r²SCAN predicts that NbGeC2 (space group P3m1) (+2% biaxial strain in the (0001) plane, other dimensions held) has a density of states within about 0.4 eV of the Fermi energy of 0.305 states/eV per atom, a strain energy per atom of 13.47 meV/atom and a ⟨σ∥⟩ (tension positive) of 8.079 GPa.
r²SCAN predicts that Sn3GeSi8 (space group Cm, no. 8) (uniaxial strain ∥ [001]: -2.25%) has a density of states within about 0.4 eV of the Fermi energy of 0.081 states/eV per atom, a strain energy per atom of 4.443 meV/atom and a uniaxial normal stress (compression negative) of -2.452 GPa.